BCl4La4 [C2/m] by r²SCAN+rVV10 → maximum ρλ over the transport axes 80.5 ×10⁻¹⁶ Ω m²